DFT results

At the v2-sregTM level, the (10-10) surface of trigonal Mo<sub>2</sub>PtC in P-3m1, #164 (7.5 Å thin film) shows a work function of 4.32 eV.
According to HISS+SOC, the (100) surface of tetragonal zircon BiVO<sub>4</sub> (3.7 Å thin film) has a theoretical band gap of 4.81 eV.
At the HISS level, Bi substituting for S in a sheet of GdSI (1 in 12) shows a theoretical gap between filled and empty levels of 1.341 eV and a largest spin moment on one atom of 7.040 μB.
At the rev-vdW-DF2 level, the (001) surface of orthorhombic Ti<sub>3</sub>Rh in Cmcm, #63 (17.5 Å thin film) shows a density of states within about 0.2 eV of the Fermi level of 1.149 states/eV per atom.